First-principles data

At the r²SCAN level, ReMn3B4 (Pm) shows a largest atomic magnetic moment of 2.61 μ_B, a saturation magnetisation μ_0M_s of 1.26 T, an absolute spin polarisation at the Fermi level of 10 % and an energy advantage of parallel spin alignment over the best alternative arrangement of 73.6 meV per magnetic atom.
At the r²SCAN level, Na2NpF6 (Immm) shows a volume of 13.7 Å³ per atom.